DFT results

rev-vdW-DF2 run on (0001) face of beta-Si3N4 carrying 6.0 NH2 sites and 6.0 NH sites per nm², band of the Mo-C stretch of C bonded to Mo and O (the lower in wavenumber of 2 such; one mode per cell) at the reacting site after the step Mo(CO)6 → Mo(CO)5* + CO, slab model with a cell area of 1.5 nm² (remark: the product may have lower forms) finished: bond length averaged over the stretching bonds = 2.017 Å
DFT-PBEsol run on alpha-cristobalite SiO2 (101) surface carrying 4.9 × 10¹⁴ single silanols/cm², band of the Si-O stretch of O bonded to Hf and Si (mixed with the Hf-O stretch of O bonded to Hf and Si; motion of the slab's own bonds; one mode per cell) at the reacting site after the step O-Hf(C5H5)(NMe2)2* → O-HfH(C5H5)(NMe2)* + MeN=CH2 (earlier: HfCp(NMe2)3 binds at O-H and loses NMe2 as HNMe2), slab model with a cell area of 1.6 nm² (remark: the product may have lower forms) finished: bond length averaged over the stretching bonds = 1.616 Å
r²SCAN+rVV10 run on (2×1)-reconstructed Si(100) surface with each dimer capped by one OH and one H and all OH on the same side of the row, band of the O-H stretch of hydrogen-bonded OH bonded to Si (one mode per cell) at the reacting site after the step O-H* + Hf(NEtMe)4 → O-Hf(NEtMe)3* + HNEtMe, slab model with a cell area of 1.2 nm² (remark: the product may have lower forms) finished: bond length averaged over the stretching bonds = 0.996 Å, bond-projected interatomic force constant in Cartesian coordinates = 33.7 eV/Å², H···N hydrogen-bond length = 1.82 Å
rev-vdW-DF2 run on hydrogen-covered (000-1) face of 4H-SiC with bilayer-height steps, band of the Si-H stretch of SiH bonded to three C (one mode per cell) at the reacting site before the step SiH2(g) + H* → SiH3* (at a surface Si atom at a step's edge; with very narrow terraces), slab model with a cell area of 2.6 nm² finished: bond length averaged over the stretching bonds = 1.508 Å
r²SCAN+rVV10 run on amorphous HfO2 with 6.7 × 10¹⁴ F atoms/cm², band of the Hf-F stretch of F bonded to Hf (mixed with the antisymmetric Hf-O stretch of O bonded to three Hf; one mode per cell), slab model with a cell area of 1.2 nm² (remark: one small patch, and a learned potential made the glass) finished: bond length averaged over the stretching bonds = 1.895 Å, bond-projected interatomic force constant in Cartesian coordinates = 26.3 eV/Å², share of the assigned vibration in the band = 69 %